FeTiTe (F-43m); DFT (r2SCAN); B0: 157 GPa
Nb2S3I4 (C2); r²SCAN+D4; B0: 10 GPa
Fe2CoRh (P4/mmm); DFT (r2SCAN); B0: 203 GPa
Sc2Hf3Si3C (P63/mcm); DFT (r2SCAN); B0: 135 GPa
Y5SbTe4 (I4/mmm); DFT (r2SCAN); B0: 65 GPa
Cu2HgSiSe3S (Cm); DFT (r2SCAN); B0: 69 GPa
Be4WO7 (F-43m); DFT (r2SCAN); B0: 214 GPa
LaAuTe (Pnma); DFT-PBEsol; B0: 65 GPa